Computed values

Formula	Space group	Theory	Density of states N(E) averaged over approximately EF ± 0.4 eV [states/eV per atom]
Sn3Hg3Se5Te	P4mm	PBEsol	0.317